{"compound": "(110) monoclinic Pb₃Li₈ surface", "space_group": "No. 12", "system": "8.1 Å film", "method": "HISS", "average DOS within approximately ±0.2 eV of the Fermi level [states/eV per atom]": 0.354}
{"compound": "(10-10) trigonal AlPd₆La₂ surface", "space_group": "No. 164", "system": "19.8 Å film", "method": "DFT (PBEsol)", "average DOS within approximately ±0.2 eV of the Fermi level [states/eV per atom]": 0.350}
{"compound": "eta-Ti₃N₂", "method": "mTASK", "average DOS within approximately ±0.2 eV of the Fermi level [states/eV per atom]": 0.310}
{"compound": "(100) tetragonal TaZrC₂ surface", "space_group": "No. 129", "system": "6.4 Å film", "method": "MS1", "remark": "doubtful", "average DOS within approximately ±0.2 eV of the Fermi level [states/eV per atom]": 0.498}
{"compound": "(11-20) trigonal BiNiTe surface", "space_group": "No. 156", "system": "4.0 Å film", "method": "hybrid DFT (HSE06)", "remark": "doubtful", "average DOS within approximately ±0.2 eV of the Fermi level [states/eV per atom]": 0.551}
{"compound": "(101) tetragonal W₂La₃N₆ surface", "space_group": "No. 139", "system": "3.9 Å film", "method": "DFT (r2SCAN)", "average DOS within approximately ±0.2 eV of the Fermi level [states/eV per atom]": 0.353}
{"compound": "(010) orthorhombic PdPtLa₂Mg₄ surface", "space_group": "No. 38", "system": "8.5 Å film", "method": "hybrid DFT (HSE06)", "average DOS within approximately ±0.2 eV of the Fermi level [states/eV per atom]": 0.616}
{"compound": "(11-20) hexagonal ZnMg₅ surface", "space_group": "No. 187", "system": "9.4 Å film", "method": "DFT-LDA", "remark": "doubtful", "average DOS within approximately ±0.2 eV of the Fermi level [states/eV per atom]": 0.435}
{"compound": "(110) monoclinic Zn₄Pd₂Ba₃ surface", "space_group": "No. 12", "system": "8.3 Å film", "method": "MVS", "average DOS within approximately ±0.2 eV of the Fermi level [states/eV per atom]": 0.605}
{"compound": "(10-10) hexagonal BiCa surface", "space_group": "No. 194", "system": "16.8 Å film", "method": "DFT (PBEsol)", "remark": "doubtful", "average DOS within approximately ±0.2 eV of the Fermi level [states/eV per atom]": 0.332}
{"compound": "(110) tetragonal Ni₂Co₅Fe₂Si surface", "space_group": "No. 123", "system": "3.5 Å film", "method": "DFT (PBEsol)", "average DOS within approximately ±0.2 eV of the Fermi level [states/eV per atom]": 1.228, "spin polarisation in the vicinity of the Fermi level [%]": -58.17, "highest spin magnetic moment among all atomic sites [μ_B]": 2.786}
{"compound": "(100) orthorhombic Hf₂B₃ surface", "space_group": "No. 63", "system": "6.9 Å film", "method": "DFT (PBEsol)", "average DOS within approximately ±0.2 eV of the Fermi level [states/eV per atom]": 0.525}